layered hexagonal (held flat) AlN with Ga on 4.17% of the cation sites and Y on 4.17% of the cation sites, stress-free, one quasi-random Al44Ga2Y2N48 cell
functional: LDA
remark: not checked against measurements
lattice constant a: 3.308 Å
lattice constant c: 4.168 Å

diamond cubic elemental silicon, single vacancy complexed with an interstitial lithium atom, charge +1, spin 1, about C3v symmetry, nucleus: Si with 3 Si at 2.35 to 2.36 Å, 3.93 Å from the atom with the most spin
functional: PBEsol on HSE06 geometries
net spin on the atom (in its Voronoi cell): -0.008 electrons

non-crystalline In-Ga oxide of metal composition In:Ga = 1:5, Ga atom (bonded to 4 O; 3.60 Å from the defect) at interstitial H (charge -1; as H on metal; nearest metals Ga at 1.5 Å, In at 2.3 Å, Ga at 2.3 Å, Ga at 3.5 Å and Ga at 3.5 Å)
functional: r²SCAN
remark: not checked against measurements; a learned potential made the glass; usually not the lowest form at this charge; includes a lasting rearrangement of the glass; without the cell's charged background, about 0.2 eV higher per unit of positive charge; with the core hole its sign may differ
initial-state Ga 1s binding-energy shift (relative to its element's mean in the defect-free film): -0.12 eV
initial-state Ga 1s binding-energy shift (relative to the same atom without the defect): -0.10 eV

hexagonal lanthanum sesquioxide in #164, aluminum-on-lanthanum substitution complexed with a fluorine-on-oxygen substitution, charge 0, spin 1/2, on the O site with 6 La at a mean 2.73 Å, about C1 symmetry, nucleus: La with 7 O at 2.33 to 2.74 Å, 6.68 Å from the atom with the most spin
functional: HSE06
remark: the cell is far too small for this state; the isotropic part lacks core polarization
principal ¹³⁹La hyperfine value (smallest in size): 20.0 MHz
principal ¹³⁹La hyperfine value (middle in size): 20.9 MHz
principal ¹³⁹La hyperfine value (largest in size): 21.2 MHz

OH adsorbed on bare diamond(100), with symmetric dimers (2×1), coverage 0.99 per nm², intact
functional: r2SCAN+rVV10
deformation energy of the surface: 0.43 eV
deformation energy of the adsorbate: 0.00 eV
nonlocal dispersion term of the adsorption energy: -0.12 eV
zero-point energy change on adsorption: 0.18 eV
highest harmonic wavenumber of the adsorbate: 3741 cm-1

elementary step SiH3CH3* → CH3* + SiH3* on the Si-terminated tetragonal MoSi2(112) slab bearing 6.5 Br per nm², 1.24 nm² cell
functional: rev-vdW-DF2
remark: this method missed its lab check on clean surfaces' barriers; the surface itself rearranges; the layer has a lower arrangement that the search missed; the layer rearranges into a higher form than its reference, and a lower one may exist
activation barrier from the adsorbed reactant: 2.37 eV

gas-phase dissociative ionization e⁻ + MoCl2(NCMe)2 → MoCl(NCMe)2 + Cl⁺ + 2 e⁻, NCMe: acetonitrile
functional: PBE0-D3(BJ)//ωB97X-D3(BJ)
remark: not checked against measurements
thermochemical threshold energy at 0 K: 15.87 eV

gaseous i-C3F7I, name: heptafluoro-2-iodopropane
functional: binary-encounter-Bethe (BEB) theory on G0W0 levels//ωB97X-D3(BJ)
remark: not checked against measurements
electron-impact ionization rate coefficient (Maxwellian electrons, kT = 2 eV): 2.1e-16 m³/s
electron-impact ionization rate coefficient (Maxwellian electrons, kT = 3 eV): 1.9e-15 m³/s
electron-impact ionization rate coefficient (Maxwellian electrons, kT = 5 eV): 1.4e-14 m³/s
electron-impact ionization rate coefficient (Maxwellian electrons, kT = 10 eV): 8.6e-14 m³/s

amorphous In-Ga-Zn-O (In:Ga:Zn = 5:1:6), O atom (neighbours Zn at 1.90 Å (which has 3 O), Zn at 1.90 Å (4 O), In at 2.06 Å (6 O); 3.2 Å from the defect) at an O vacancy with one H 3.2 Å away (charge -1; as H on metal; the missing O was bonded to 1 In, 1 Ga and 1 Zn; the metals nearest to the vacant site are In at 1.7 Å, In at 2.0 Å, In at 2.3 Å, Zn at 2.3 Å and Zn at 3.7 Å)
functional: r2SCAN ΔSCF
remark: not checked against measurements; a learned potential made the glass; the structure isn't a minimum in HSE06; metals trap two of the electrons, and in HSE06 such forms are almost never as stable as charge +1; without the cell's charged background, about 0.2 eV higher per unit of positive charge
core-level O 1s binding-energy shift (relative to its element's mean in the defect-free film): -0.36 eV

AlIr in #221, osmium-on-iridium substitution
functional: optB86b-vdW on r2SCAN geometries
remark: not checked against measurements
solution energy (against bulk Os and bulk Ir): 0.40 eV

reaction [Cd(C3H4N2)(H2O)5]²⁺ + C3H4N2 ⇌ [Cd(C3H4N2)2(H2O)4]²⁺ + H2O in aqueous solution, ligand, in any protonation state: pyrazole
functional: PBE0-D3(BJ)/SMD//B3LYP-D4 with no outer waters
remark: the same calculation in ωB97M-V/SMD missed its lab check; the method's mean absolute error on like measurements is 10.0 log units
log10 of the binding constant at 25 °C: 2.1

charge-compensated Na-doped tetragonal ZrO2 (P42/nmc) with Na on 6.25% of cation sites and vacancies on 4.69% of O sites, stress-free, one quasi-random Zr30Na2O61 cell
functional: HSE06 on r2SCAN+rVV10 geometries
remark: not checked against measurements
highest filled level relative to the polar Pca21 phase's (aligned at the anions): -0.09 eV
lowest empty level relative to the polar Pca21 phase's (aligned at the anions): 0.26 eV